First-principles data

crystal & symmetry & system & method & remark & result \\
\hline
trigonal Pt$_3$Sc$_2$Sn & No. 164 & - & DFT-r2SCAN & - & mean density of states in a window of roughly ±0.4 eV centred on E$_F$ 0.466 states/eV per atom \\
tetragonal CaIn$_2$Ni$_2$ & No. 139 & neutral Ca antisite on the Ni site ($\mathrm{Ca_{Ni}}$), supercell size: 25 atoms & DFT-PBEsol & - & mean density of states in a window of roughly ±0.4 eV centred on E$_F$ 0.629 states/eV per atom \\
orthorhombic Ag$_4$AlZn$_2$ & No. 65 & In at the Al position ($\mathrm{In_{Al}}$), 1 in every 4 substituted & DFT-HSE06 & doubtful & mean density of states in a window of roughly ±0.4 eV centred on E$_F$ 0.237 states/eV per atom \\
Mo$_6$NS$_{11}$Se$_{12}$Ta$_6$ & - & two-dimensional structure & DFT-PBEsol & - & mean density of states in a window of roughly ±0.4 eV centred on E$_F$ 0.523 states/eV per atom \\
Sc3Pt2Au & P4/mmm & neutral Pt vacancy, 24-atom cell & OFR2 & doubtful: the average over energy may be far from the value at the Fermi level itself, and can even change the other way & mean density of states in a window of roughly ±0.4 eV centred on E$_F$ 0.684 states/eV per atom \\
cubic RhSbV & No. 216 & neutral Rh-site vacancy ($\mathrm{v_{Rh}}$), supercell size: 24 atoms & optPBE-vdW & - & mean density of states in a window of roughly ±0.4 eV centred on E$_F$ 0.780 states/eV per atom; spin polarization near E$_F$ 66.18 %; net μ$_{spin}$ per cell 8.999 μ_B; largest local spin magnetic moment μ$_{spin}$ 2.008 μ_B \\
tetragonal Fe$_9$NiPt$_2$ & No. 123 & neutral Fe antisite on the Ni site ($\mathrm{Fe_{Ni}}$), supercell size: 48 atoms & DFT-PBEsol & - & mean density of states in a window of roughly ±0.4 eV centred on E$_F$ 1.216 states/eV per atom; spin polarization near E$_F$ -23.17 %; net μ$_{spin}$ per cell 98.95 μ_B; largest local spin magnetic moment μ$_{spin}$ 2.683 μ_B \\
CuCoGaO4 & Imma & Mn substituting for Co, 1 in 4 & r²SCAN+rVV10 & not the ground state; doubtful & mean density of states in a window of roughly ±0.4 eV centred on E$_F$ 0.300 states/eV per atom; spin polarization near E$_F$ -31.70 %; net μ$_{spin}$ per cell 14.09 μ_B; largest local spin magnetic moment μ$_{spin}$ 3.789 μ_B \\
Nb5Ir4Rh & P4/mmm & - & r²SCAN+SOC & - & mean density of states in a window of roughly ±0.4 eV centred on E$_F$ 0.810 states/eV per atom \\
triclinic GeSi$_7$Sn$_4$ & No. 1 & Bi at the Sn position ($\mathrm{Bi_{Sn}}$) (site 2 of 4), 1 in every 12 substituted & r²SCAN+SOC & - & mean density of states in a window of roughly ±0.4 eV centred on E$_F$ 0.146 states/eV per atom \\
Y4TeSe2 & R-3m & P substituting for Se, 25% P & r²SCAN+D3(BJ)-ATM & - & mean density of states in a window of roughly ±0.4 eV centred on E$_F$ 0.580 states/eV per atom \\
hexagonal CoMg$_{15}$ & No. 187 & - & DFT-PBEsol & - & mean density of states in a window of roughly ±0.4 eV centred on E$_F$ 0.525 states/eV per atom; spin polarization near E$_F$ -25.77 %; largest local spin magnetic moment μ$_{spin}$ 1.028 μ_B \\
1T'-tantalum ditelluride & - & Bi at the Te position ($\mathrm{Bi_{Te}}$) (site 3 of 3), 1 in every 18 substituted & HSE06+D3(BJ) & - & mean density of states in a window of roughly ±0.4 eV centred on E$_F$ 0.289 states/eV per atom \\
Co1 Cu1 Ni1 S4 & Imma & neutral Co-on-Ni antisite (Co_Ni), 28-atom host supercell & DFT (LDA) & - & mean density of states in a window of roughly ±0.4 eV centred on E$_F$ 0.512 states/eV per atom \\
cubic Pt$_7$Sc & No. 225 & - & TM & - & mean density of states in a window of roughly ±0.4 eV centred on E$_F$ 0.951 states/eV per atom \\
monoclinic C$_5$Hf$_3$Ta$_2$ & No. 12 & - & DFT-HSE06 & - & mean density of states in a window of roughly ±0.4 eV centred on E$_F$ 0.215 states/eV per atom \\
rhombohedral Al$_3$AsB$_4$N$_6$ & No. 160 & - & DFT-HSE06 & - & mean density of states in a window of roughly ±0.4 eV centred on E$_F$ 0.045 states/eV per atom \\
hexagonal Bi$_2$GaHf$_3$Zr$_3$ & No. 189 & - & WC & - & mean density of states in a window of roughly ±0.4 eV centred on E$_F$ 0.448 states/eV per atom \\
In3Ga3N4As2 & Cm & neutral In vacancy (next to 1 As and 3 N), 36-atom cell & DFT-r2SCAN & - & mean density of states in a window of roughly ±0.4 eV centred on E$_F$ 0.115 states/eV per atom \\
D022 niobium trialuminide & - & - & MN15-L & - & mean density of states in a window of roughly ±0.4 eV centred on E$_F$ 0.157 states/eV per atom \\
orthorhombic HgPbSr & No. 36 & - & rev-vdW-DF2 & - & mean density of states in a window of roughly ±0.4 eV centred on E$_F$ 0.279 states/eV per atom \\
trigonal SSe$_7$TaW$_3$ & No. 156 & - & r²SCAN+rVV10 & - & mean density of states in a window of roughly ±0.4 eV centred on E$_F$ 0.198 states/eV per atom \\
tetragonal FeNi$_7$ & No. 139 & neutral Fe-site vacancy ($\mathrm{V_{Fe}}$), supercell size: 32 atoms & DFT-r2SCAN & - & mean density of states in a window of roughly ±0.4 eV centred on E$_F$ 0.900 states/eV per atom; spin polarization near E$_F$ -69.16 %; net μ$_{spin}$ per cell 29.25 μ_B; largest local spin magnetic moment μ$_{spin}$ 3.187 μ_B \\
D022 vanadium trialuminide & - & Cd at the vanadium position ($\mathrm{Cd_{V}}$), 1 in every 9 substituted & DFT-r2SCAN & - & mean density of states in a window of roughly ±0.4 eV centred on E$_F$ 0.294 states/eV per atom \\
orthorhombic Ba$_2$GaIn$_3$Mg$_4$ & No. 21 & Au at the In position ($\mathrm{Au_{In}}$) (4-fold site), 1 in every 9 substituted & rev-vdW-DF2 & - & mean density of states in a window of roughly ±0.4 eV centred on E$_F$ 0.559 states/eV per atom \\
trigonal N$_6$Nb$_3$TiZr$_2$ & No. 156 & neutral N-site vacancy ($\mathrm{V_{N}}$) (site 1 of 6), supercell size: 48 atoms & DFT-PBEsol & - & mean density of states in a window of roughly ±0.4 eV centred on E$_F$ 0.372 states/eV per atom \\
rhombohedral C$_4$Ta$_3$Ti$_5$ & No. 160 & neutral C-site vacancy ($\mathrm{V_{C}}$) (next to 2 Ta and 4 Ti), supercell size: 24 atoms & r²SCAN+SOC & - & mean density of states in a window of roughly ±0.4 eV centred on E$_F$ 0.645 states/eV per atom \\
cubic Sc$_4$Si$_3$ & No. 220 & C at the Si position ($\mathrm{C_{Si}}$), 1 in every 12 substituted & DFT-r2SCAN & - & mean density of states in a window of roughly ±0.4 eV centred on E$_F$ 0.428 states/eV per atom \\
monoclinic AsGa$_6$N$_3$P$_2$ & No. 6 & neutral N-site vacancy ($\mathrm{V_{N}}$) (site 3 of 3), supercell size: 24 atoms & DFT-r2SCAN & - & mean density of states in a window of roughly ±0.4 eV centred on E$_F$ 0.130 states/eV per atom \\
cubic AlCuGe & No. 216 & - & optB86b-vdW & - & mean density of states in a window of roughly ±0.4 eV centred on E$_F$ 0.264 states/eV per atom \\
orthorhombic Rh$_3$Sn$_5$Y$_2$ & No. 36 & Cd at the Sn position ($\mathrm{Cd_{Sn}}$) (site 2 of 5), with 5% cadmium & DFT (LDA) & - & mean density of states in a window of roughly ±0.4 eV centred on E$_F$ 0.465 states/eV per atom \\
rhombohedral C$_5$HfNb$_3$W & No. 160 & Zr at the Hf position ($\mathrm{Zr_{Hf}}$), 1 in every 4 substituted & rev-vdW-DF2 & doubtful: the cells may differ in a second way, such as a distortion that only some of them made, so their differences needn't come from the stated change & mean density of states in a window of roughly ±0.4 eV centred on E$_F$ 0.335 states/eV per atom \\